compound  space group  method  E_form [eV atom⁻¹]
Au1 F6 Rb1  R-3m  PET-MAD-S 1.6 (machine-learned potential)  -1.70